Computed values

DD-PBE0 on HSE06 geometries gives a Co_{i} center in monoclinic HfO2 (charge +1, spin 1, about Ci symmetry, nucleus: Hf with 7 O at 2.04 to 2.24 Å, 3.79 Å from the atom with the most spin, mean of 2 alike) (remark: hardly checked against measurements for such a metal; the isotropic part lacks core polarization) an A_iso(¹⁷⁷Hf) of 0.49 MHz and a dipolar ¹⁷⁷Hf hyperfine coupling constant T (A∥ = a_iso + 2T) of 0.16 MHz.